DFT results

Formula, Space group, System, Theory, Remark, Result, expt.
Cr₂As, "Fm-3m, No. 225", -, HSE06, not the ground state, density of electronic states g(E) within roughly 0.4 eV on either side of the Fermi level 0.330 states/eV per atom; spin polarization near EF -43.84 %; highest spin moment of any atom 3.261 Bohr magnetons, "Cr2As (P4/nmm): ordered moment 1.2 μB (for Cr, 77 K, Cr II site)"
Ti2Si, P4/nmm, -, HSE06, -, bulk modulus B 143 GPa, -
LaCoSiP, "P4/nmm, No. 129", -, r2SCAN, -, volume per atom 19.0 Å³/atom, -
AgIn, Pnma, -, MS0, -, density of electronic states g(E) within roughly 0.4 eV on either side of the Fermi level 0.302 states/eV per atom, -
Mg₂LiY, "P4/mmm, No. 123", superlattice period 3 + 3, r2SCAN, -, crystallographic density Dx 2.466 g cm⁻³; mean nearest-neighbour (NN) spacing 3.123 Å; a 3.584 Å; lattice constant c 22.72 Å; mean interatomic distance between yttrium and its 8 nearest neighbouring atoms 3.312 Å; mean interatomic distance between lithium and its 8 nearest neighbouring atoms 3.027 Å, -
Mg₂Ga₂S₅, -, "2D form, bilayer, parallel stacking, S over Ga", r2SCAN+D4, -, electron affinity χ 3.85 eV, -
Sr₂Ag₄ZnGe₃, "P-4m2, No. 115", -, vdW-DF3-opt1, doubtful: it includes the strain energy of another functional's geometry, E_f -0.31 eV atom⁻¹, -
Ag2SnAs2, P-3m1, -, r2SCAN, -, volume per atom 21.5 Å³/atom, -
TaNbCSe₂, -, 2D form, PET-OMAD-S (machine-learned potential), doubtful: it includes the strain energy of another functional's geometry, E_f -0.85 eV atom⁻¹, -
HfVSe₄, "P-3m1, No. 164", superlattice period 2 + 2, r2SCAN+D3(BJ), -, volume per atom 22.6 Å³/atom, -
Mo₂Pd₃Au₃, "Pmmm, No. 47", superlattice period 1 + 1, PBEsol+DMFT, -, maximum dynamically screened moment of a d shell in the paramagnetic state 0.879 Bohr magnetons; largest instantaneous d-shell moment m_inst 2.081 Bohr magnetons; quasiparticle mass enhancement factor m*/mb 1.502, -
Cu₂PdAuSn₂, "I4mm, No. 107", superlattice period 1 + 1, r2SCAN, -, density of electronic states g(E) within roughly 0.4 eV on either side of the Fermi level 0.308 states/eV per atom, -